Computed values

Crystal; Symmetry; Case; experiment; Functional; Result
IrTe5 (010) surface; C2/m; d_slab = 8.1 Å; -; MS1; DOS near EF (about ±0.2 eV) 0.615 states/eV per atom
SnGe7C2; I-4m2; -; -; PET-OMAD-S (machine-learned potential); lowest zone-center optical phonon frequency (negative if imaginary) 52.83 cm-1
w-aluminium nitride; -; Se incorporated on the N sublattice, 1 of 24 replaced; undoped AlN (wurtzite, P63mc): band gap 6.2 eV (300 K, direct); HSE06; "calculated largest spacing between adjacent energy levels near the Fermi level 4.941 eV; calculated E_LUMO − E_HOMO 0.000 eV"
RuIrO4 (110) surface; I41md; d_slab = 6.7 Å; -; optPBE-vdW; vacuum work function 6.0 eV